| Crystal | Symmetry | Method | Remark | Result |
|---|---|---|---|---|
| TaNb5N6 | P-62m | PBEsol | without LO-TO splitting | maximum zone-center phonon frequency (no LO-TO splitting) 663 cm⁻¹ |
| LaAu2B2C | I4/mmm | r2SCAN+rVV10 | - | DOS near EF (about ±0.2 eV) 0.256 states/eV per atom |